Li7Sb3S11 [P1] | r2SCAN meta-GGA | formation energy: -0.8 eV per atom
CaZnF4 [I4_1/a] | r2SCAN meta-GGA | density: 3.97 g cm⁻³ | atomisation energy per atom: 4.58 eV per atom
Be3(BO3)F3 [Cmc2_1] | r2SCAN meta-GGA | density: 1.84 g cm⁻³
Nb6IrAl [Pm-3] | r2SCAN meta-GGA | formation energy: -0.4 eV per atom